Computed values

When CdSn3GeTe2Se3 (P3m1) is calculated with r2SCANh, the electronic permittivity is 16.65, the lowest optical vibration at Γ is 23 cm⁻¹ and the highest vibration at Γ, with the longitudinal shift is 206 cm⁻¹.
When the (110) surface of Cs2RbTlCu4Ge4Se12 (P4cc) is calculated with r²SCAN, the surface energy is 0.21 J/m².
We ran r2SCAN+rVV10 on Mg2PbAs2 (P63/mmc) and found that its lattice thermal conductivity in its best direction at 300 K by the Boltzmann equation in r2SCAN is 1.00 W/(m K).
When Al3B19N16 (P-3m1) is calculated with r²SCAN, the net moment is 0.00 μB per atom.
We ran HSE06+D3 on Ca2TeBr2 (R3m) and found that its calculated band gap is 3.25 eV.
We ran phonons alone in r2SCAN, at 300 K on CaPd4As2 (P4_2/mnm) and found that its mean free path of electrons at 300 K in r2SCAN, with any correction for spin-orbit coupling is 4.4 nm and its phonon-limited resistivity at 300 K in r2SCAN, with any correction for spin-orbit coupling is 44.19 μΩ cm.
When DyCoGa5 (P4/mmm) is calculated with r²SCAN, the shear modulus is 63 GPa and the Young's modulus is 155 GPa.
When Sc4Ga4Ti7GeNb4Sb4O48(010) surface (Cm) is calculated with r²SCAN, the surface energy is 1.09 J/m².